Calculations on Pt3Sc2Ti3Y (space group #38) with mBEEF (remark: doubtful: it includes the strain energy of another functional's geometry) yield an energy of mixing ΔE_mix (reference states: ScTiPt and YTiPt, both in space group P-62m) of 5.416 meV atom⁻¹.